## gaseous Mo(CO)4(SMe2), name: tetracarbonyl(dimethyl sulfide)molybdenum
ωB97X-D3(BJ) results
widest C–Mo–S angle: 172 deg

## In-Ga-O in the amorphous phase (In:Ga at. ratio 2:1), In atom (bonded to 5 O; 3.95 Å from the defect) at interstitial H (charge -1; as H on metal; nearest metals In at 1.9 Å, In at 2.0 Å, In at 2.4 Å, Ga at 2.7 Å and Ga at 3.2 Å)
HSE06 on r2SCAN geometries results
remark: such values missed their lab check, which had only other elements; a learned potential made the glass; usually not the lowest form at this charge
QCC C_Q for In-115: -283 MHz